Compound	Symmetry	Functional	States at the Fermi level per eV per atom of its element (Cu 3d)	States at the Fermi level per eV per atom of its element (Co 3d)	States at the Fermi level per eV per atom of its element (Sn 5s)	States at the Fermi level per eV per atom of its element (Sn 5p)	States at the Fermi level per eV per atom of its element (S 3p)
Cu2CoSn3S8	R-3m	r2SCAN	0.11	1.22	0.028	0.017	0.20